RuAl(110)/FE-Hf0.5Zr0.5O2(001) (Pca2_1)/RuAl(110) junction at zero bias (short circuit), 8 cation planes thick, ordered alloy, CsCl-type RuAl strained to fit the film, abrupt single-domain model, polarization counted from cubic fluorite, with 1/2 N added for each outermost cation at its top interface, polarized toward the top interface, at the interface that the polarization points toward | r2SCAN+rVV10 (remark: not checked against measurements) | largest outward offset of the film's O from its terminal cation layer 1.41 Å